formula & symmetry & system & functional & remark & result \\
\hline
Ti10Ge3Si3 & No. 38 & - & SCAN+rVV10 & - & near-Fermi-level density of states (DOS, window half-width ≈ 0.4 eV) 0.660 states/eV per atom \\
Mo3VSe6Te2 & Cm & - & r2SCAN+rVV10 & - & near-Fermi-level density of states (DOS, window half-width ≈ 0.4 eV) 0.440 states/eV per atom \\
MnPt14Pd & P4/mmm & neutral Pt vacancy (site 4 of 5), 32-atom cell & r2SCAN+rVV10 & - & near-Fermi-level density of states (DOS, window half-width ≈ 0.4 eV) 1.213 states/eV per atom; spin polarization P close to the Fermi level 7.03 %; maximum local spin moment 4.140 μ_B \\
Hf3ZrC2N2 & No. 12 & - & HSE06 & - & near-Fermi-level density of states (DOS, window half-width ≈ 0.4 eV) 0.188 states/eV per atom \\
Co2NiCuAl4 intermetallic & No. 25 & substitutional palladium impurity at the cobalt site (site 2 of 2), 1 in 8 & HSE06 & - & near-Fermi-level density of states (DOS, window half-width ≈ 0.4 eV) 0.227 states/eV per atom \\
fcc gold & - & substitutional indium, 1 in 27 & r2SCAN & doubtful & near-Fermi-level density of states (DOS, window half-width ≈ 0.4 eV) 0.247 states/eV per atom \\
La6As2SbBi3 & P-1 & Te substituting for Bi (site 2 of 2), 1 in 9 & LDA & - & near-Fermi-level density of states (DOS, window half-width ≈ 0.4 eV) 0.199 states/eV per atom \\
Cu8In3Sn intermetallic & No. 156 & neutral indium-on-copper antisite defect (site 1 of 4), 36-atom cell & r2SCAN & - & near-Fermi-level density of states (DOS, window half-width ≈ 0.4 eV) 0.252 states/eV per atom \\